Computed values

Si(100)-(2×1), with one H on each dimer atom, band of the Si-H stretch of SiH bonded to three Si (2 modes per cell) at the reacting site before the step Si-H* + HfBr4 → Si-HfBr3* + HBr, 1.2 nm² cell by r²SCAN+rVV10 (remark: not checked against measurements; this method's intensities are noisy on Si and Ge, and weak ones by twofold or more) → out-of-plane IR intensity per cell 37 km/mol
SiO2 (amorphous, surface OH: 4.1 nm⁻²), band of the antisymmetric Si-C stretch of CH3 bonded to Si (mixed with the rock of CH3 bonded to Si; skeletal bend at Si bonded to two C, N and O; one mode per cell) at the reacting site before the step O-H* + O-SiMe2(NMe2)* → (O)2SiMe2* + HNMe2 (earlier: SiMe2(NMe2)2 binds at O-H and loses NMe2 as HNMe2), cell area 1.5 nm² by PBEsol (remark: not checked against measurements; one small patch, and a learned potential made the glass; rough, from few k-points) → IR intensity per cell summed over both in-plane directions 250 km/mol